Simulation summary

hcp yttrium by r²SCAN => elongation of the equilibrium morphology 1, degree of flatness of the equilibrium particle shape 1.01, relative area of the most exposed facet family in the Wulff construction 45 %, area-averaged γ of the equilibrium crystal shape (ECS) 1.04 J/m2, formation energy E_f of 5 nm NPs 0.275 eV/atom, sphericity of the Wulff shape 0.96
K2In2Sb3 [P21/c] by r2SCAN+rVV10 => elongation of the equilibrium morphology 1.07, degree of flatness of the equilibrium particle shape 1.431, relative area of the most exposed facet family in the Wulff construction 28 %, area-averaged γ of the equilibrium crystal shape (ECS) 0.43 J/m2, formation energy E_f of 5 nm NPs -0.362 eV/atom, sphericity of the Wulff shape 0.90